Computed values

[DFT (r2SCAN)] Nb3WRh4Ni8 in I4/mmm: density of states within about 0.4 eV of the Fermi energy = 0.789 states/eV per atom, formation energy referenced to the P4/mmm phases of WRhNi2 and NbRhNi2 = 4.023 meV/atom
[BEEF-vdW] NbMo3S4Se4 in P-6m2, I atom occupying a Se lattice site (next to 3 Nb), 1 out of 16: density of states within about 0.4 eV of the Fermi energy = 0.211 states/eV per atom